Calculated properties

## stillwellite-type PrGeBO5 (P3_1)
GW (G0W0@r²SCAN) results
remark: 4f levels left out
calculated band gap: 7.13 eV

## CuNiCoSi (F-43m)
r2SCAN meta-GGA results
plasma frequency: 5.03 eV
rms Fermi velocity: 6.01 ×10⁵ m/s
resistivity times mean free path: 11.9 ×10⁻¹⁶ Ω m²